| formula | space group | theory | remark | harmonic mean of the directional hole effective masses [m0] |
|---|---|---|---|---|
| HfZnSc2O6 | R3, rhombohedral | r2SCAN | - | 2.042 |
| GaAlY2O6 | P2_1/c, monoclinic | LDA | - | 1.147 |
| Ca4AsSe2Cl | I4/mmm, tetragonal | PBEsol | doubtful | 0.510 |
| Bi4S4Br2ICl | Fmm2, orthorhombic | SCAN+rVV10 | - | 0.515 |